Calculated properties

[PBEsol] CrAl4 in Im-3m: shear modulus = 70 GPa, Young's modulus = 168 GPa
[r2SCAN] Ba3AlN3 in P-1: shear modulus = 19 GPa, Young's modulus = 49.4 GPa
[r2SCAN] CdZnSeS in R3m: shear modulus = 22 GPa, Young's modulus = 59 GPa
[r2SCAN] Se6S2 in P21/c: shear modulus = 3 GPa, Young's modulus = 8 GPa
[r2SCAN] CuBe3AlO5 in R3m: shear modulus = 126 GPa, Young's modulus = 314 GPa
[r2SCAN+U] V2O5 (vanadium pentoxide) in P42/m: shear modulus = 47 GPa, Young's modulus = 116 GPa
[r2SCAN+rVV10] MgCd2P2 in P-3m1: shear modulus = 26 GPa, Young's modulus = 69 GPa
[r2SCAN+U] Tl4TiSnO6 in P21/m: shear modulus = 13 GPa, Young's modulus = 33 GPa
[r2SCAN] MgBe2N2 in P-3m1: shear modulus = 182 GPa, Young's modulus = 418 GPa
[r2SCAN] spinel MnIn2O4: shear modulus = 55 GPa, Young's modulus = 147 GPa
[r2SCAN] MgMnSn in Pnma: shear modulus = 28 GPa, Young's modulus = 73 GPa
[r2SCAN+rVV10] five-layer Aurivillius Sr2Bi4Ti5O18 in Aea2: shear modulus = 66 GPa, Young's modulus = 163 GPa
[r2SCAN] Ba3Zn2Ga4 in P-62m: shear modulus = 21 GPa, Young's modulus = 53 GPa
[r2SCAN+U] Co3(C2O4)(SeO3)2 in C2/m: shear modulus = 29 GPa, Young's modulus = 76 GPa
[r2SCAN+rVV10] YThSbAs in R3m: shear modulus = 47 GPa, Young's modulus = 120 GPa
[r2SCAN] BaC6 in P63/mmc: shear modulus = 94 GPa, Young's modulus = 232 GPa
[r2SCAN+rVV10] CdI in P-3m1: shear modulus = 8 GPa, Young's modulus = 20 GPa
[r2SCAN] ScAuSi in F-43m: shear modulus = 52 GPa, Young's modulus = 135 GPa
[r2SCAN] Ir5Al3 in P4/mmm: shear modulus = 114 GPa, Young's modulus = 301 GPa
[r2SCAN] Lu3BN in R-3m: shear modulus = 61 GPa, Young's modulus = 152 GPa
[PBEsol] Sr2LaBiAlO4 in P4/nmm: shear modulus = 48 GPa, Young's modulus = 120 GPa
[r2SCAN+rVV10] ThSnN in P4/nmm: shear modulus = 34 GPa, Young's modulus = 88 GPa
[r2SCAN+U] Cu2Ta4O11 in C2/c: shear modulus = 48 GPa, Young's modulus = 134 GPa
[r2SCAN] Fe2Ga5Al in P21: shear modulus = 76 GPa, Young's modulus = 186 GPa
[r2SCAN] Zn2GeO4 (zinc germanate) in I-42d: shear modulus = 40 GPa, Young's modulus = 108 GPa
[r2SCAN] Nb2BN in Cmcm: shear modulus = 188 GPa, Young's modulus = 467 GPa
[r2SCAN] CaSiAs2 in Pna21: shear modulus = 30 GPa, Young's modulus = 75 GPa
[r2SCAN] Sr2Y2N3 in R-3m: shear modulus = 23 GPa, Young's modulus = 61 GPa
[r2SCAN] Mg2Re2Te5 in R-3: shear modulus = 10 GPa, Young's modulus = 25 GPa
[r2SCAN] Li3MgUO4N in Cm: shear modulus = 69 GPa, Young's modulus = 171 GPa
[r2SCAN+U] Ni2VO4F in C2/c: shear modulus = 37 GPa, Young's modulus = 99 GPa
[r2SCAN+rVV10] PbPtSe in Pca21: shear modulus = 50 GPa, Young's modulus = 130 GPa